{"formula": "β-Si3N4(0001) with 6.0 OH and 6.0 NH per nm²", "case": "reaction O-H* + HfCp2Me2 → O-Hf(C5H5)2Me* + CH4 (HfCp2Me2 = bis(cyclopentadienyl)dimethylhafnium), 1.50 nm² cell, gas at 10 Pa", "xc": "transition-state theory on optB88-vdW//r²SCAN+rVV10", "remark": "r2SCAN+rVV10 missed its lab check on sticking probabilities; the slab has a lower form", "log10 of the net rate per site in s⁻¹, ignoring competing reactions (150 °C)": 3.0, "log10 of the net rate per site in s⁻¹, ignoring competing reactions (250 °C)": 2.1, "log10 of the net rate per site in s⁻¹, ignoring competing reactions (350 °C)": 1.5, "log10 of the net rate per site in s⁻¹, ignoring competing reactions (450 °C)": 1.1}
{"formula": "amorphous Al2O3 film surface with an areal OH density of 7.2/nm²", "case": "reaction Mo(cht)(CO)3 → Mo(cht)(CO)2* + CO (Mo(cht)(CO)3 = tricarbonyl(cycloheptatriene)molybdenum), 1.11 nm² cell, gas at 10 Pa", "xc": "transition-state theory on rev-vdW-DF2//r²SCAN+rVV10", "remark": "this method missed its lab check on sticking probabilities; one patch of a glass that a learned potential made; the slab has a lower form", "log10 of the net rate per site in s⁻¹, ignoring competing reactions (150 °C)": -8.1, "log10 of the net rate per site in s⁻¹, ignoring competing reactions (250 °C)": -7.0, "log10 of the net rate per site in s⁻¹, ignoring competing reactions (350 °C)": -6.2, "log10 of the net rate per site in s⁻¹, ignoring competing reactions (450 °C)": -5.6}
{"formula": "bare W(110)", "case": "reaction Ru(C6H6)(chd) → C12H13Ru* + H* (by C-H scission; Ru(C6H6)(chd) = (benzene)(1,3-cyclohexadiene)ruthenium), 1.13 nm² cell, gas at 10 Pa", "xc": "transition-state theory on rev-vdW-DF2//r²SCAN+rVV10", "remark": "this method missed its lab check on sticking probabilities; crowded by its periodic images; the adsorbed molecule has a nearly broken bond", "log10 of the net rate per site in s⁻¹, ignoring competing reactions (150 °C)": 1.2, "log10 of the net rate per site in s⁻¹, ignoring competing reactions (250 °C)": 3.4, "log10 of the net rate per site in s⁻¹, ignoring competing reactions (350 °C)": 4.1, "log10 of the net rate per site in s⁻¹, ignoring competing reactions (450 °C)": 4.1}
{"formula": "amorphous SiO2 film surface with an areal OH density of 4.1/nm²", "case": "reaction BuNH2 → C4H10N* + H* (by N-H scission, opening one of the surface's Si-O bonds; BuNH2 = butylamine), 1.45 nm² cell, gas at 10 Pa", "xc": "transition-state theory on HSE06-D3(BJ)//r²SCAN+rVV10", "remark": "r2SCAN+rVV10 missed its lab check on sticking probabilities; one patch of a glass that a learned potential made; the product can fall back, so it assumes a further step that takes 1 s; the slab has a lower form; with estimated vibrations", "log10 of the net rate per site in s⁻¹, ignoring competing reactions (150 °C)": -8.8, "log10 of the net rate per site in s⁻¹, ignoring competing reactions (250 °C)": -8.7, "log10 of the net rate per site in s⁻¹, ignoring competing reactions (350 °C)": -9.6, "log10 of the net rate per site in s⁻¹, ignoring competing reactions (450 °C)": -10.3}
{"formula": "bare TiN(100) surface", "case": "reaction Mo(NtBu)2(NMe2)2 → Mo(NtBu)2(NMe2)* + NMe2* (Mo(NtBu)2(NMe2)2 = bis(tert-butylimido)bis(dimethylamido)molybdenum) at a full inhibitor layer of acetic acid (bound by AcOH → C2H3O2* + ½ H2; 5.6 per nm²), less one molecule per cell,, 1.78 nm² cell, gas at 10 Pa", "xc": "transition-state theory on optB88-vdW//r²SCAN+rVV10", "remark": "not checked against measurements; a structure isn't fully relaxed; from a constrained structure, not a true saddle; the product can fall back, so it assumes a further step that takes 1 s; with estimated vibrations", "log10 of the net rate per site in s⁻¹, ignoring competing reactions (150 °C)": -17.8, "log10 of the net rate per site in s⁻¹, ignoring competing reactions (250 °C)": -17.9, "log10 of the net rate per site in s⁻¹, ignoring competing reactions (350 °C)": -18.1}
{"formula": "clean Cu(111) surface", "case": "reaction SiMe3(NHSiMe3) → SiMe3* + NHSiMe3* (SiMe3(NHSiMe3) = hexamethyldisilazane), 0.88 nm² cell, gas at 10 Pa", "xc": "transition-state theory on rev-vdW-DF2//r²SCAN+rVV10", "remark": "this method missed its lab check on sticking probabilities; crowded by its periodic images; the product can fall back, so it assumes a further step that takes 1 s; with estimated vibrations", "log10 of the net rate per site in s⁻¹, ignoring competing reactions (150 °C)": -14.8, "log10 of the net rate per site in s⁻¹, ignoring competing reactions (250 °C)": -12.7, "log10 of the net rate per site in s⁻¹, ignoring competing reactions (350 °C)": -12.7, "log10 of the net rate per site in s⁻¹, ignoring competing reactions (450 °C)": -12.9}
{"formula": "amorphous HfO2 with 6.7 OH per nm²", "case": "reaction C4H7O2* + H* → C3H8 + CO2* at a full inhibitor layer of butanoic acid (bound by nPrCOOH + OH* → C4H7O2* + H2O; 5.0 per nm²), 1.19 nm² cell", "xc": "transition-state theory on optB88-vdW//r²SCAN+rVV10", "remark": "r2SCAN+rVV10 missed its lab check on layers' densities and losses; a product that is written as adsorbed lies loose; one patch of a glass that a learned potential made; other bonds change too; the loss may only thin the layer; with estimated vibrations", "log10 of the net rate per site in s⁻¹, ignoring competing reactions (150 °C)": -20.8, "log10 of the net rate per site in s⁻¹, ignoring competing reactions (250 °C)": -14.3, "log10 of the net rate per site in s⁻¹, ignoring competing reactions (350 °C)": -9.8, "log10 of the net rate per site in s⁻¹, ignoring competing reactions (450 °C)": -6.6}
{"formula": "clean Ru(0001) surface", "case": "reaction [C6H17N2Si]* + HfCl4 → Cl* + [C6H17N2Si]HfCl3* at a full inhibitor layer of bis(dimethylamino)dimethylsilane (bound by SiMe2(NMe2)2 → SiC6H17N2* + ½ H2; 1.9 per nm²), 1.57 nm² cell, gas at 10 Pa", "xc": "transition-state theory on optB88-vdW//r²SCAN+rVV10", "remark": "not checked against measurements; from a constrained structure, not a true saddle; the constraint may raise the top; the product can fall back, so it assumes a further step that takes 1 s; with estimated vibrations", "log10 of the net rate per site in s⁻¹, ignoring competing reactions (150 °C)": -5.3, "log10 of the net rate per site in s⁻¹, ignoring competing reactions (250 °C)": -6.7, "log10 of the net rate per site in s⁻¹, ignoring competing reactions (350 °C)": -7.7}